Within TM, the (001) surface of Sn3Se4 (C2/m) (12.4 Å film) is found to have a density of states within about 0.2 eV of the Fermi energy of 0.158 states/eV per atom. The (010) surface plane of Zr4Ta2C5 (zirconium tantalum carbide) (C2/m) (d_slab = 9.7 Å) was studied in HSE06, where its density of states within about 0.2 eV of the Fermi energy equals 0.451 states/eV per atom. The (110) surface plane of Sr-Sc-Zn compound SrSc4Zn5 (P4/mmm) (d_slab = 7.2 Å) was studied in PBEsol, where its density of states within about 0.2 eV of the Fermi energy equals 0.925 states/eV per atom. Within r2SCAN, the (001) surface plane of Ag-Cu compound Ag2Cu7 (I4/mmm) (d_slab = 15.2 Å) is found to have a density of states within about 0.2 eV of the Fermi energy of 0.302 states/eV per atom. Within r2SCAN, the (100) surface plane of Hf-Co-Ga compound HfCo2Ga5 (I4/mmm) (d_slab = 5.9 Å) is found to have a density of states within about 0.2 eV of the Fermi energy of 0.450 states/eV per atom and a maximum site-projected spin moment of 1.371 Bohr magnetons. the Sc-Zr-In compound ScZr4In (Cmmm) was studied in HISS, where its density of states within about 0.2 eV of the Fermi energy equals 0.585 states/eV per atom. Within r2SCAN, the (0001) surface plane of Au-Cu compound Au2Cu3 (R-3m) (d_slab = 3.6 Å) (remark: doubtful: the k-mesh, or the interpolation on it, may be too coarse) is found to have a density of states within about 0.2 eV of the Fermi energy of 0.495 states/eV per atom. Within N12, the Ti-Ni-Sn compound TiNi2Sn (Fm-3m) is found to have a density of states within about 0.2 eV of the Fermi energy of 0.654 states/eV per atom and an average band velocity magnitude at E_F of 3.008 10⁵ m/s.